Computed values

Calculations on atomic N adsorbed on bare TiN(111), ending in Ti (coverage 1.08 per nm²) with r2SCAN+rVV10 (remark: the slab's magnetism is unchecked; the slab's magnetism is probably much exaggerated) yield a deformation energy of the surface of 0.27 eV, an interaction energy of the deformed adsorbate and surface of -7.93 eV, a nonlocal dispersion term of the adsorption energy of -0.09 eV, a zero-point energy change on adsorption of 0.09 eV and a highest harmonic wavenumber of the adsorbate of 629 cm-1.